| crystal | space group | method | longitudinal sound speed in the polycrystalline material [km s⁻¹] | v_t (polycrystal) [km s⁻¹] | elastic-constant Debye temperature T_D [K] |
|---|---|---|---|---|---|
| Al2GaIn7P6As4 | No. 5 | PET-OMAD-S (machine-learned potential) | 4.691 | 2.548 | 290.0 |